Computed values

[DFT-LDA] CoIn2Si2 [C2/m] (remark: doubtful: it includes the strain energy of another functional's geometry): ΔHf = -0.03 eV per atom
[DFT (PBEsol)] Cr₃Fe₃Ge₂ [R32, #155]: volume = 11.4 Å3/atom
[rVV10] PbSnS₂ [Amm2, #38], (001) biaxial strain, ε = +1%: effective mass of electrons = 0.15 m₀
[r²SCAN+rVV10] KMgBiI₆ [P312, #149]: hole effective mass (harmonic mean over directions) = 1.926 m₀
[SevenNet-l3i5 (machine-learned potential)] Ca₃Ga₃Si₂SbO₁₄ [P321, #150]: volume = 12.8 Å3/atom
[PET-OMat-S (machine-learned potential)] EuPd₅ [P6/mmm, #191]: min. optical phonon freq. at Γ (imag. as negative) = 43.13 cm-1
[DFT (PBEsol)] SrLa₄Mg [P4/mmm, #123] (remark: without LO-TO splitting): highest optical phonon frequency at Γ = 192 cm-1
[r2SCAN meta-GGA] InAs [P63/mmc]: ρ = 6.754 g/cc, mean nearest-neighbor separation = 2.858 Å, a-axis length = 3.994 Å, c-axis lattice parameter = 6.755 Å, average nearest-neighbor distance at the 6-coordinate In site = 2.858 Å; vs measured: InAs (cubic -43m, F-43m): density = 5672 kg/m³
[DFT (PBEsol)] AgCo₄ [I4/m, #87], (001) biaxial strain, ε = +3%: calculated Eg = 0.00 eV
[HSE06 hybrid DFT] BaRhSbO₆ [P3̄1c, #163]: total magnetic moment per atom = 0.22 μ_B/atom
[r2SCAN meta-GGA] HT-TiPtGe, (001) biaxial strain, ε = -0.75% (remark: doubtful: the average over energy may be far from the value at the Fermi level itself, and can even change the other way): N(E) within ~0.4 eV of EF = 0.395 states/eV per atom
[rSCAN] Pd₃C [P6₃22, #182]: calculated Eg = 0.00 eV